First-principles data

When Ir(i) in α-quartz SiO2 (#154) (charge +2, spin 1/2, about C1 symmetry, nucleus: Ir with 5 O at 2.01 to 2.47 Å, part of the defect and with the most spin) is calculated with HSE06 (remark: transition-metal guests' couplings missed their lab check; much of the isotropic part may be the PAW potential's error; the PAW potential made test molecules' isotropic parts too large; the orbital term is left out, and may be large; the isotropic part lacks core polarization; in a test radical the isotropic part was over 25% off the all-electron value), the isotropic ¹⁹³Ir hyperfine coupling a is 192 MHz. When cleavage through a sheet of Cr on Ti sites in the (100) plane of TiN (#225) (Cr sheet, 2.79 per nm² or 1 per 4 primitive cells of the plane, charge-balanced cell, separation between atomic planes 2.12 Å apart, outermost atoms Ti and N on either side) is calculated with r2SCAN, the traction (at a rigid opening of 0.25 Å) is 29.6 GPa, the traction (at a rigid opening of 0.37 Å) is 31.7 GPa, the traction (at a rigid opening of 0.45 Å) is 31.3 GPa, the traction (at a rigid opening of 0.65 Å) is 26.1 GPa, the traction (at a rigid opening of 0.9 Å) is 17.9 GPa and the traction (at a rigid opening of 1.4 Å) is 7.62 GPa. When solid Re(C9H18N)O3 (C9H18N has SMILES CC1(C)CCCC(C)(C)[N-]1) (crystal of discrete molecules packed in Pnma, primitive cell of 4 f.u.) is calculated with r2SCAN-D4//rev-vdW-DF2 (remark: the same calculation in rev-vdW-DF2 missed its lab check on differences between like compounds; melting and decomposition are ignored; this method overstates metal-organics' vapor pressures, on average over tenfold), the log10 of the vapor pressure in Pa (25 °C) is -1.5, the log10 of the vapor pressure in Pa (75 °C) is 1.0, the log10 of the vapor pressure in Pa (125 °C) is 2.9, the log10 of the vapor pressure in Pa (175 °C) is 4.3 and the sublimation temperature at a vapor pressure of 1 Torr is 377 K. When a recoiling Ga atom in GaN (#186) (wurtzite, PKA coordinated by 4 N, 192-atom box at 0 K, initial velocity along [-0.52 1 -0.48 0.13], 41° from the closest bond, line of flight 0.5 Å from the Ga atom 3.2 Å in front, single 46.9 eV event) is calculated with RPBE on r2SCAN geometries (remark: not checked against measurements), the energy stored in the relaxed damage is 15.17 eV. When the reaction Ni(CH2CHCH2)(Cp)* → Ni(CH2CHCH2)* + (Cp)* on Ni-terminated δ-Ni2Si(100) (axes b < a < c) precovered with 7.6 H per nm² (1.05 nm² of surface per periodic cell) is calculated with RPBE//rev-vdW-DF2 (remark: the layer rearranges into a higher form than its reference, and a lower one may exist; an adsorbate's ring lies on the surface, and has nearly left its metal; the reactant is unbound in this method, so this means little), the activation barrier from the adsorbed reactant is 0.06 eV. We ran r2SCAN ΔSCF on r2SCAN+rVV10 geometries on a surface Al atom (bonded to F and 3 N; 1.7 Å below the adsorbate-free surface's top heavy atom; one of 2 alike) beside intact adsorbed MoO2Cl2 on AlN(0001) with 3/4 ML of F (1 ML = one per top-layer Al atom) (areal coverage of 1.00 per square nanometer) (remark: its lab check passed, but had no case like this; the slab has an unscreened polarization field; a bond of the surface opens) and found that its final-state (screening) part of the Al 2p3/2 shift (relative to the substrate's own line) is 0.41 eV. When Sc migration by the vacancy mechanism in WSi2 (I4/mmm) (on W's site, paired with a vacancy of W) is calculated with RPBE on r2SCAN geometries (remark: the same calculation in r2SCAN missed its lab check; may not be converged with the cell's size; an upper bound), the activation energy of diffusion at a fixed vacancy concentration is 6.26 eV. We ran r2SCAN on grain boundary diffusion of Zr along the Σ3(111)[1-10] symmetric tilt boundary of fcc Cu (remark: this method missed its lab check) and found that its segregation energy from its most stable site in bulk Cu (negative if bound) is 0.05 eV. We ran RPBE on AlAs (#216) (triaxial tension, σ1 = σ2 = σ3) (remark: not checked against measurements) and found that its ideal hydrostatic tensile strength (first peak of the true stress) is 10.1 GPa and its engineering mean linear strain at the peak stress is 14 %. We ran r2SCAN with half a core hole on an O atom (neighbours Zn at 1.95 Å (which has 4 O), Zn at 2.02 Å (5 O), In at 2.18 Å (5 O), In at 2.44 Å (6 O)) in indium zinc oxide (amorphous, 2 In per 1 Zn) (quenched structure 8, no defects, broadening of 1 eV, energy axis shifted so the ZnO peak matches experiment) (remark: not checked against measurements; a learned potential made the glass) and found that its peak cross-section of the O K-edge absorption (1st of 2 peaks) is 1.21 Mb and its peak cross-section of the O K-edge absorption (2nd of 2 peaks) is 0.77 Mb. We ran LDA on r2SCAN+rVV10 geometries on (001)-oriented polar orthorhombic Hf0.5Zr0.5O2 (space group Pca2_1) between short-circuited (0001)-oriented hafnium electrodes (8 cation planes thick, ordered alloy, hcp Hf strained to fit the film, abrupt single-domain model, polarization counted from cubic fluorite, polarized from bottom to top, with one O moved from the film's outermost layer into the electrode at the top interface, one per 79 Å², neutral cell) (remark: the same calculation in r2SCAN+rVV10 missed its lab check; the electrode is strained by up to 5.1%) and found that its energy to move that O into the electrode is -0.72 eV. When a regular Ge-Ge bond with added H near the interface of nitrided GeO2 on Ge(001) (1.1 Å into the Ge from interface 2) is calculated with r2SCAN (remark: one site in one model; one charge is only metastable; the passivant doesn't stay bonded at the defect; the defect moves or rebonds away from this site; the same calculation in HSE06 missed its lab check), the transition level above valence band of Ge (+1/0) is 0.37 eV. We ran HSE06 on Au(Ti) in antiferrodistortive TiSrO3 (net magnetization 0 μB (q = -1), 1 μB (q = -2)) (remark: one charge is never the lowest (negative U); depends on the cell's size; may include a distortion of the host itself; such energies were too low in their lab check) and found that its vertical photoionization energy (electron release from charge -2) is 2.09 eV and its vertical emission energy if radiative (hole capture at charge -2) is 1.27 eV. We ran PBEsol on polar o-Hf0.75Zr0.25O2 with 6.25% of the cations replaced by Gd and 1.56% of the O sites left vacant as compensation (0 GPa, one Hf23Zr7Gd2O63 quasirandom supercell, spatially uniform +P to −P switching, cross-plane oxygen motion through Pbcm) (remark: the same calculation in r2SCAN+rVV10 missed its lab check; real films switch at far lower fields) and found that its intrinsic coercive field from the path's steepest slope (forward) is 18.2 MV/cm and its intrinsic coercive field from the path's steepest slope (backward) is 17.4 MV/cm. We ran HSE06 on r2SCAN geometries on an O atom (bonded to 3 Ga; 2.79 Å from the defect) at an O vacancy (charge +2; the missing O was bonded to 2 Ga and 1 Zn; nearest metals Ga at 1.9 Å, Ga at 2.2 Å, Zn at 2.5 Å, Ga at 3.4 Å and Ga at 3.5 Å) in gallium zinc oxide (amorphous, 2 Ga per 1 Zn) (remark: such values missed their lab check; a learned potential made the glass) and found that its quadrupole coupling C_Q of ¹⁷O is 4.41 MHz. When the reaction SiH3Cl* → SiH3* + Cl* on Si-terminated TaSi2(10-12) precovered with 7.9 CH3O per nm² (1.53 nm² cell) is calculated with harmonic transition-state theory on optB88-vdW//rev-vdW-DF2 (remark: the same calculation in rev-vdW-DF2 missed its lab check on clean surfaces' barriers; the surface itself rearranges; an adsorbed state may be short-lived; it may split as it lands; the layer has a lower arrangement that the search missed; the search may have missed a lower arrangement of the layer; may include a further rebuilding of the surface; no saddle, and the path may rise further), the log10 of the forward rate constant in s⁻¹ (200 °C) is 9.2, the log10 of the forward rate constant in s⁻¹ (300 °C) is 9.8 and the log10 of the forward rate constant in s⁻¹ (400 °C) is 10.3. We ran RPBE ΔSCF on r2SCAN+rVV10 geometries on a Co atom (in C6H5CoO; bonded to 6 C, and to 2 Pd of the surface) of the adsorbed product of the step CoCp(CO)2 → Co(C5H5)(CO)* + CO* on clean Pd(111) surface (areal coverage of 0.95 per square nanometer) (remark: not checked against measurements; may be in another magnetic state; the product may have lower forms; less sure for a transition metal in a compound) and found that its core-level Co 2p3/2 binding-energy shift (relative to Co bonded to 7 C in gaseous CoCp(CO)2, after adding the adsorbate-free surface's work function) is -2.73 eV. When Rh(Si) in zinc-blende Ge0.5Si0.5 (#216) (ordered cell, neutral defect with 1 unpaired spin) is calculated with PBEsol (partly with r2SCAN force constants) + T-matrix and Boltzmann transport (remark: the same calculation in r2SCAN missed its lab check; leaves out scattering by the defect's spin or reorientation; rough, as its electronic state depends on the k-points; the real, disordered material conducts heat much less well), the threshold defect concentration (lowering the lattice thermal conductivity at 300 K by 10%) is 6.8e+17 cm⁻³ and the threshold defect concentration (lowering the lattice thermal conductivity at 300 K by 50%) is 1.6e+19 cm⁻³. When an In atom (bonded to 5 O; 3.62 Å from the defect) at an O vacancy with one H 2.7 Å away (charge -1; as H on metal; the missing O was bonded to 3 In; the metals nearest to the vacant site are Ga at 1.6 Å, In at 2.1 Å, In at 2.1 Å, In at 2.2 Å and In at 3.9 Å) in amorphous indium gallium zinc oxide with an atomic ratio of In:Ga:Zn = 10:1:1 is calculated with LAK on r2SCAN geometries (remark: such values missed their lab check, which had only other elements; a learned potential made the glass; it may ionize in a larger cell; metals trap two of the electrons, and in HSE06 such forms are almost never as stable as charge +1), the quadrupole coupling C_Q of ¹¹⁵In is 197 MHz. When the gas-phase dissociative ionization e⁻ + SiF3(NEt2) → SiF2(NEt2) + F⁺ + 2 e⁻ is calculated with CCSD(T)//ωB97X-D3(BJ) (remark: not checked against measurements), the thermochemical threshold energy at 0 K is 24.38 eV. When interstitial carbon near the 4H-SiC(11-20)/SiO2 interface (a-SiO2, distance to interface 2 = 2.5 Å, q = +2: bonds to 2 O + 1 Si, q = -2: bonds to 2 O + 1 Si) is calculated with r2SCAN (remark: one site in one model; includes a wider rearrangement of the stack; its rebonding leaves an atom further out short of a bond; the same calculation in HSE06 missed its lab check), the effective correlation energy U (charge -1) is 0.47 eV. We ran DD-r2SCAN on the Ti(Hf)–H(i) pair in o-HfO2 (#29) (most favourable atomic arrangement for each defect charge) (remark: not checked against measurements) and found that its relaxation volume (charge 0) is -0.2 Å³. When the elementary step Cu(CH3NC(CH2)NCH3)* → Cu* + CH3NC(CH2)NCH3* on θ-CuAl2(101) with Al/Cu termination is calculated with optB88-vdW//rev-vdW-DF2 (remark: this method puts whole depositions too far uphill), the reaction energy (each species adsorbed separately) is -0.04 eV. We ran HSE06 on the Si(Zr)–Va(O) pair in monoclinic ZrO2 (charge -1, spin 1/2, on the O site with 3 Zr at a mean 2.09 Å, about C1 symmetry, nucleus: Si with 2 O at 1.69 to 1.72 Å and 1 Zr at 2.77 Å, part of the defect and with the most spin) (remark: the isotropic part lacks core polarization) and found that its principal ²⁹Si hyperfine value (smallest in size) is -634 MHz, its principal ²⁹Si hyperfine value (middle in size) is -645 MHz and its principal ²⁹Si hyperfine value (largest in size) is -819 MHz. When an ordered monolayer of the carboxylic acid C7H6O2 (R-COOH → RCOO* + ½ H2, R = phenyl) on bare tetragonal W2N(001), of the β-Mo2N type (Γ = 3.64 molecules nm⁻², 2/cell) is calculated with rev-vdW-DF2 (remark: this kind of calculation missed its lab check; such changes were mostly too negative; a carboxylate has bent over, and binds through its carbon too; a ring has leant over, and binds through its carbons), the change in work function on coating is -1.11 eV. When an O atom (bonded to 1 In and 2 Ga at 1.85 to 2.28 Å) in indium gallium oxide (amorphous, 1 In per 2 Ga) (non-defective cell, melt-quench realization 3) is calculated with r2SCAN (remark: such values missed their lab check; a learned potential made the glass), the quadrupole coupling C_Q of ¹⁷O is 3.01 MHz and the field-gradient asymmetry η is 0.68. We ran r2SCAN+rVV10//rev-vdW-DF2 on CH3CHCH2N(CH3)CH3* → CH3CHCHN(CH3)CH3* + H* on the Ni/Si-terminated NiSi(010) surface (lattice parameters b < a < c) (remark: the same calculation in rev-vdW-DF2 missed its lab check; a much lower path may exist) and found that its activation barrier from the adsorbed reactant is 1.37 eV. We ran B2GP-PLYP-D3(BJ)//ωB97X-D3(BJ) on the gas-phase ion-pair formation e⁻ + SnMe(NMe2)2 → SnMe(NMe2)⁻ + NMe2⁺ (rearranged) + e⁻ (remark: not checked against measurements) and found that its thermochemical threshold energy at 0 K is 6.36 eV. We ran binary-encounter-Bethe (BEB) theory on G0W0 levels//ωB97X-D3(BJ) on gaseous GeF4(NHMe2) (name: (dimethylamine)tetrafluorogermanium) (remark: not checked against measurements) and found that its total electron-impact ionization cross section at 15 eV is 0.261 Å², its total electron-impact ionization cross section at 20 eV is 2.75 Å², its total electron-impact ionization cross section at 30 eV is 7.60 Å², its total electron-impact ionization cross section at 50 eV is 12.6 Å², its total electron-impact ionization cross section at 70 eV is 14.4 Å² and its total electron-impact ionization cross section at 100 eV is 15.0 Å². We ran harmonic transition-state theory on r2SCAN+rVV10//rev-vdW-DF2 on the reaction Ti(CH3)2Cp2* → Ti(CH3)2(Cp)* + (Cp)* on Si/Ti-terminated C54-TiSi2(131) (axes a < b < c) (remark: the same calculation in rev-vdW-DF2 missed its lab check on barriers; only an estimate, as no saddle converged) and found that its log10 of the forward rate constant in s⁻¹ (200 °C) is 2.8, its log10 of the forward rate constant in s⁻¹ (300 °C) is 5.0, its log10 of the forward rate constant in s⁻¹ (400 °C) is 6.6, its log10 of the backward rate constant in s⁻¹ (300 °C, per site at unit coverages) is -13.9 and its log10 of the reaction probability per collision from the gas (300 °C) is 0.0. When an In atom (bonded to 5 O at 2.07 to 2.26 Å) in amorphous indium gallium zinc oxide with an atomic ratio of In:Ga:Zn = 2:1:2 (non-defective cell, melt-quench realization 7) is calculated with r2SCAN (remark: such values missed their lab check, which had only other elements; a learned potential made the glass), the quadrupole coupling C_Q of ¹¹⁵In is 383 MHz and the field-gradient asymmetry η is 0.38. We ran RPBE on r2SCAN geometries on Cu diffusion by exchange with a vacancy in NiSi2 (#225) (substitutional on the Si site, paired with a Si vacancy, chemical potentials limited by the elemental phases or spontaneous vacancy formation, competing compounds neglected) (remark: the same calculation in r2SCAN missed its lab check; diffusion in real samples may be far faster) and found that its activation energy of diffusion with equilibrium vacancies (Ni-rich) is 1.63 eV and its activation energy of diffusion with equilibrium vacancies (Si-rich) is 2.10 eV.